Simulation summary

Crystal  Space group  Functional  C15 [GPa]
ZnIn2TiO6  R3  r²SCAN  4.6